We ran HISS on a Si dangling bond (backed by two O and one Si) near the interface of SiO2 on Si(110) (1.4 Å into the amorphous SiO2 from interface 1, total charge 0, reaction: Si-H + H2O → Si-OH + H2) (remark: one path at one site in one model; not checked against measurements) and found that its E_IS − [E(neutral passivated site) + E(H2O, gas)] is -0.29 eV and its transition-state energy relative to the isolated neutral passivated site and gas-phase H2O is 1.60 eV.

When a carbon dangling bond with three silicon back bonds near the interface between SiO2 and the polar surfaces of 4H-SiC (0.8 Å into the 4H-SiC from interface 2, the C face, (000-1), of 4H-SiC against SiO2, total charge 0, reaction: C-H + H2O → C-OH + H2) is calculated with RPBE (remark: one path at one site in one model; the reactants have a lower arrangement; not checked against measurements), the E_IS − [E(neutral passivated site) + E(H2O, gas)] is 0.62 eV.

When a N3≡Si• dangling bond near the Si3N4/GaN polar-face interfaces (1.0 Å into the amorphous Si3N4 from interface 2, the N face, (000-1), of GaN against Si3N4, total charge 0, reaction: Si-H + H2O → Si-OH + H2) is calculated with r2SCAN meta-GGA (remark: one path at one site in one model; not checked against measurements), the E_IS − [E(neutral passivated site) + E(H2O, gas)] is -0.18 eV, the transition-state energy relative to the isolated neutral passivated site and gas-phase H2O is 1.65 eV and the E_final − [E(isolated neutral passivated site) + E(H2O, gas)] is 0.14 eV.

We ran r2SCAN meta-GGA on a Si dangling bond (backed by two N and one O) near the interface of Si4O5N2 on Si(001) (4.1 Å into the amorphous Si4O5N2 from interface 1, total charge 0, reaction: Si-F + H2O → Si-OH + HF) (remark: one path at one site in one model; an end point may not be fully relaxed; not checked against measurements) and found that its E_IS − [E(neutral passivated site) + E(H2O, gas)] is -0.28 eV and its transition-state energy relative to the isolated neutral passivated site and gas-phase H2O is 1.46 eV.

We ran HISS on a Si dangling bond (backed by three Si) near the interface of HfO2/SiO2 on Si(001) (0.6 Å into the Si from interface 4, the lower (001) face of Si against SiO2, total charge 0, reaction: Si-H + H2O → Si-OH + H2) (remark: one path at one site in one model; an end point may not be fully relaxed; the path dips below its start; not checked against measurements) and found that its E_IS − [E(neutral passivated site) + E(H2O, gas)] is 0.38 eV.